Simulation summary

Within optB88-vdW//rev-vdW-DF2, the reaction MoO2Br2(g) + 3/2 Si2H6(g) → Mo(s) + SiBr2(g) + 2 SiO(g) + 9/2 H2(g) (remark: this method missed its lab check, putting depositions too far uphill) is found to have a reaction energy (electronic) of 2.96 eV, a free energy of reaction, ΔG_r, at 200 °C and a partial pressure of 1 bar for each gas of -0.24 eV, a free energy of reaction, ΔG_r, at 300 °C and a partial pressure of 1 bar for each gas of -0.85 eV and a free energy of reaction, ΔG_r, at 400 °C and a partial pressure of 1 bar for each gas of -1.46 eV.
An In atom (bonded to 5 O at 2.10 to 2.15 Å) in amorphous In-Ga-Zn oxide (In:Ga:Zn = 2:2:1) (defect-free, quenched sample 4) was studied in LAK on r2SCAN geometries (remark: such values missed their lab check, which had only other elements; a learned potential made the glass), where its ¹¹⁵In NMR quadrupolar coupling parameter C_Q equals 233 MHz.
Within r2SCAN+rVV10, the O2/cubic TaN(100) adsorption system (bare surface, distorted) (coverage 0.65 per nm², reacted: split into 2 × O (on Ta), 1 O-O bond opened) (remark: this method missed its lab check; the thin slab distorts; the surface is metastable, as it has a lower form; other products may be lower) is found to have a reactive adsorption energy relative to the gas-phase molecule (negative = exothermic) of -8.73 eV.
S on Si's site in diamond cubic Si (Fd-3m) (charge +2, no free-carrier scattering) was studied in r2SCAN + T-matrix and Boltzmann transport (remark: this method missed its lab check on dopants that give free carriers), where its κ_lat(300 K) at a defect concentration of 1×10¹⁷ cm⁻³ equals 165 W/(m K), its lattice thermal conductivity κ_L (300 K, 1e18 defects/cm³) equals 164 W/(m K), its lattice thermal conductivity (LTC) with 1 × 10^19 defects/cm^3 at T = 300 K equals 158 W/(m K), its k_ph (300 K, defect conc. 1e20 cm⁻³) equals 124 W/(m K) and its lattice thermal conductivity (LTC) with 1 × 10^21 defects/cm^3 at T = 300 K equals 65.5 W/(m K).
Within LC-ωPBE-D3(BJ)/SMD//B3LYP-D4 with no outer waters, the aqueous conversion of [Zn(C4H4NO2)(H2O)5]⁺ (octahedral, singlet, ligand bound by 1 amide N) to [Zn(C4H4NO2)(H2O)4]⁺ (trigonal bipyramidal, singlet, ligand bound by 1 amide N) (balanced by liquid water; ligand, in any protonation state: succinimidate) (remark: not checked against measurements) is found to have a standard-state Gibbs free energy change (25 °C) of -0.2 kJ/mol.
A Cu dopant on a Co site (Cu_Co) in CoSi (#198) was studied in r2SCAN + defect scattering theory (remark: not checked against measurements; only the initial slope, as a whole at.% may add far less; may not be converged with the cell's size), where its residual resistivity increase per at.% of defects, dilute limit equals 276 μΩ cm per at.%.
Within ωB97M-V//r2SCAN+rVV10, the reaction O-SiH2I* + NH3 → O-SiH2(NH2)* + HI (co-reactant's ligand exchange; following O-H* + SiH2I2 → O-SiH2I* + HI; the grafted Si is bonded to one O of the surface) on α-cristobalite SiO2(101) with 4.9 single silanols per nm² (1.63 nm² cell) (remark: r2SCAN+rVV10 missed its lab check on barriers; a lower path may exist; the saddle covers only part of the step) is found to have a barrier height referenced to the adsorbed state of 0.60 eV, an apparent activation energy (TS relative to the separated reactants) of -0.05 eV, a reverse barrier from an intermediate of 0.51 eV and an E_a,overall incl. desorption (largest energy increase from any state to a later one) of 0.69 eV.
Within B3LYP-D4/C-PCM, Si–H oxidation in Si(GeH3)F2–H (SiGe model cluster) by HO2⁻(aq) (multistep oxidation in 1 M etchant with 3 extra explicit solvent waters) (remark: this method missed its lab check) is found to have a Gibbs free energy rise ΔG (25 °C, between the two barrier-defining points of ωB97M-V) of 52.7 kJ/mol.
Within RPBE//rev-vdW-DF2, ligand loss from Al(N(CH3)2)2* to give Al(N(CH3)2)* and N(CH3)2* on aluminum/cobalt-terminated CoAl(110) is found to have a transition-state energy relative to the adsorbed reactant of 0.51 eV.
Within r2SCAN+rVV10, Pca21-phase ZrO2 doped with 3.12% Y and 3.12% Sc (cation-site basis) and containing 1.56% compensating O vacancies (O-site basis) (zero external stress, random alloy modelled by one Zr30YScO63 SQS) is found to have an effective number of nearest neighbors of O of 3.4 and a d_mean(O), bond length of 2.145 angstrom.
A Si interstitial defect (Si_i) in 2H-WSe2 (#194) (using elemental reference phases for the atomic chemical potentials) was studied in r2SCAN+rVV10 with HSE06 band edges (remark: a lower state may be missing; not checked against measurements), where its defect formation energy with E_F halfway between the VBM and CBM equals 4.13 eV and its defect charge state q (E_F at midgap) equals 2 e.
a substrate-free cubic CeO2 film (Fm-3m fluorite phase, (111) orientation, 5 cation layers) (each surface carrying 3 added H2O per 51 Å²) was studied in r2SCAN+rVV10 (remark: not checked against measurements; sensitive to the arrangement of H), where its absolute value of the vacuum-level discontinuity across the film equals 0.43 eV and its shift in bulk-based ionization potential from the bare-slab value (averaged over both surfaces) equals -0.26 eV.
The reaction Ru(dmpd)2 → C14H21Ru* + H* (by C-H scission; Ru(dmpd)2 = bis(2,4-dimethylpentadienyl)ruthenium) at a full inhibitor layer of bis(dimethylamino)dimethylsilane (bound by SiMe2(NMe2)2 → SiC6H17N2* + ½ H2; 1.9 per nm²) on clean (0001) surface of ruthenium (A = 1.57 nm², P = 10 Pa) was studied in transition-state theory on r2SCAN+rVV10 (remark: not checked against measurements; a product has no bond to the surface, and might desorb; the inhibitors move aside, over an unknown barrier; with estimated vibrations), where its log10 of the reverse rate constant in s⁻¹ at 250 °C equals 5.3.
the NiSi(111) slab with one W atom substituted at the Ni site 4.0 Å below its Ni/Si-terminated surface (lattice constants ordered b < a < c) was studied in rev-vdW-DF2 (remark: this method missed its lab check on pure metals), where its reaction energy for substituting W for Ni, consuming solid W and forming ferromagnetic solid Ni equals 1.91 eV.
Within r2SCAN+rVV10, the reaction O-H* + AlMe2(OiPr) → O-AlMe(OiPr)* + CH4 (first ligand exchange) on hydroxylated ZrO2 (monoclinic) (001), 7.5 bridging OH/nm^2 (1.07 nm² slab cell) (remark: this method missed its lab check on barriers) is found to have a barrier height referenced to the adsorbed state of 0.72 eV, an apparent activation energy (TS relative to the separated reactants) of -2.00 eV and an E_b,rev referenced to the adsorbed products of 0.91 eV.
Within LDA, rutile TiO2 with 2 Al for Ti and 1 O vacancy in 8 formula units (lowest arrangement found, (001) film at +1% biaxial strain, space group Cm, the ideal rutile cell's axes a ≤ b, single domain at 0 K and fixed strain) (remark: the same calculation in r2SCAN+rVV10 missed its lab check; undoped rutile TiO2 comes out much too soft) is found to have a smallest principal component of the static permittivity tensor of 28.9, an intermediate principal value of the static permittivity tensor of 30.4 and a static dielectric constant ε_s (largest principal component) of 70.6.
Within ωB97M(2)//PBE0-D3(BJ), the gas-phase reaction Mo(C4H6)(CO)4 → Mo(C4H6)(CO)3 + CO (C4H6: butadiene) (remark: this method missed its lab check) is found to have a BDE_298 of 135.4 kJ/mol.
Within RPBE//r2SCAN+rVV10, the reaction Al* + 3 F* + SiCl4(g) → AlF2Cl(g) + SiFCl3(g) at the added Al atom (originally bonded to 5 F) on α-AlF3(01-12) + 1 AlF3 (lateral cell area of 1.92 nm²) (remark: r2SCAN+rVV10 missed its lab check on which materials etch) is found to have an overall energy of reaction per atom etched of 1.55 eV.
Within r2SCAN with a full core hole, an O atom (neighbours Ga at 1.84 Å (which has 4 O), Zn at 1.94 Å (4 O), In at 2.03 Å (6 O)) in amorphous In-Ga-Zn oxide (In:Ga:Zn = 2:1:1) (defect-free, quenched sample 3, 1 eV broadening, energy scale calibrated to ZnO's measured peak) (remark: such values missed their lab check; a learned potential made the glass) is found to have an E_onset (O K-edge, σ = 0.25 Mb) of 532.09 eV, a center of gravity of the O K-edge absorption from 528 to 548 eV of 538.75 eV, a location of the 1st of 2 maxima in the O K-edge absorption cross-section of 534.4 eV and a photon energy of O K-edge absorption peak 2 of 2 of 538.3 eV.
The reaction B-C + H2 → B-H + H-C of one molecule with one B-C bond in amorphous SiBCN network in which 8% of the atoms are hydrogen (simulation cell Si28B24N54C8H10) (r(B–C) = 1.72 Å, one bond selected for low E_TS, attacked B CN = 1 (N) + 2 (C), leaving C CN = 4 (B), θ(B–C–B) = 87°/109°/119° to this bond) was studied in r2SCAN on r2SCAN+rVV10 geometries (remark: the same calculation in r2SCAN+rVV10 missed its lab check on reaction energies; the glass is a bond-switching model; this glass's gap and easiest reactions may be those of defects), where its energy change on reaction, starting from the free gas and the gas-free glass (negative when favoured) equals -0.89 eV.
Ruddlesden-Popper-type Sr3Ti2O7 ((001) film at -2% biaxial strain, space group Ccce, the ideal Ruddlesden-Popper cell's axes a ≤ b, single domain at 0 K and fixed strain) was studied in r2SCAN+rVV10 with PBEsol's Born charges and ε∞ (remark: this method missed its lab check), where its average static permittivity ⟨ε_s⟩ equals 52.9, its static out-of-plane permittivity equals 34.5, its static dielectric tensor component ε_aa equals 62.1, its static dielectric constant along b equals 62.1 and its static permittivity parallel to the c axis equals 34.5.
Within RPBE//r2SCAN+rVV10, the reaction Mn* + 2 Cl* + 2 CO(g) → Mn vacancy + MnCl2(CO)2(g) at a top Mn atom (originally bonded to 5 Cl) on MnCl2(10-14) (lateral cell area of 1.58 nm²) (remark: not checked against measurements; another spin state is close in energy) is found to have an overall energy of reaction per atom etched of 0.55 eV.
Within ωB97M-V/C-PCM//B3LYP-D4 with no outer waters and a literature proton hydration energy, the aqueous half-reaction [CoF(H2O)5]²⁺ + e⁻ ⇌ [CoF(H2O)5]⁺ (remark: the same calculation in ωB97M-V/SMD missed its lab check) is found to have a standard electrode potential vs SHE of 2.80 V.
Within scalar-relativistic ωB97M-V, a single gas-phase pair of neutral Pd and Ir atoms (vs. E_cm, classical scattering on the repulsive part of V(r), lowest state found) (remark: not checked against measurements) is found to have a σ_m at 100 eV of 5.09 Å², a σ_m at 300 eV of 3.39 Å², a σ_m at 1000 eV of 2.03 Å² and a σ_m at 3000 eV of 1.15 Å².